Task: estimate the MACE-MPA-0 (machine-learned potential) result for VAu4 (C2/m) ((100) plane strained biaxially by +3%, remaining dimensions unchanged).
Answer: total energy per atom referenced to zero strain 24.47 meV/atom and average in-plane stress (tensile positive) 6.847 GPa

Task: estimate the rev-vdW-DF2 result for ordered InTe0.5S0.5 (Ima2) ((001) biaxial strain, ε = +2.4%).
Answer: total energy per atom referenced to zero strain 5.142 meV/atom and average in-plane stress (tensile positive) 1.112 GPa

Task: estimate the rev-vdW-DF2 result for GeSb6S10 (R-3m) (+3% biaxial strain in the (0001) plane).
Answer: total energy per atom referenced to zero strain 13.31 meV/atom and average in-plane stress (tensile positive) 2.942 GPa

Q: What does SevenNet-l3i5 (machine-learned potential) give for Sr2Cu2ZrSe5 (C2/m) (uniaxially strained by +3% along [010], zero transverse strain)?
A: The total energy per atom referenced to zero strain is 6.782 meV/atom and the uniaxial stress (tension positive) is 2.964 GPa.

Task: estimate the GGA-PBEsol result for Ni5AgIn9 (P31m) ((0001) biaxial strain, ε = +1%) (remark: doubtful).
Answer: total energy per atom referenced to zero strain 2.377 meV/atom

Q: What does MACE-MPA-0 (machine-learned potential) give for Co2Pt2Cu3 (C2/m) ((001) biaxial strain, ε = -0.75%)?
A: The total energy per atom referenced to zero strain is 1.306 meV/atom and the average in-plane stress (tensile positive) is -2.138 GPa.

Q: What does GGA-PBEsol give for Ga2ScAl3N4P2 (Cm) ((001) biaxial strain, ε = -1%)?
A: The total energy per atom referenced to zero strain is 2.000 meV/atom and the average in-plane stress (tensile positive) is -2.190 GPa.

Task: estimate the GFN1-xTB (tight binding) result for Si2GeSn (Pmm2) (+3% biaxial strain in the (001) plane).
Answer: total energy per atom referenced to zero strain 11.65 meV/atom and average in-plane stress (tensile positive) 2.519 GPa

Q: What does GGA-PBEsol give for LuAgO2 (P63/mmc) (+2.25% shear strain between [0001] and [1-100])?
A: The total energy per atom referenced to zero strain is 0.242 meV/atom and the shear stress component is 0.229 GPa.

Q: What does PET-OMat-S+D3(BJ) (machine-learned potential) give for NbAs (I41md) (+1.12% shear, axes [001] and [110])?
A: The total energy per atom referenced to zero strain is 0.749 meV/atom and the shear stress component is 1.175 GPa.

Q: What does MACE-MPA-0 (machine-learned potential) give for Fe5CoNi (R3m) ((10-10) biaxial strain, ε = +4.5%) (remark: doubtful: the cells may differ in a second way, such as a distortion that only some of them made, so their differences needn't come from the stated change)?
A: The total energy per atom referenced to zero strain is -42.60 meV/atom and the average in-plane stress (tensile positive) is -1.935 GPa.

Q: What does LDA give for hexagonal La2O3 (P-3m1) ((11-20) biaxial strain, ε = +1%)?
A: The total energy per atom referenced to zero strain is 1.674 meV/atom and the average in-plane stress (tensile positive) is 1.650 GPa.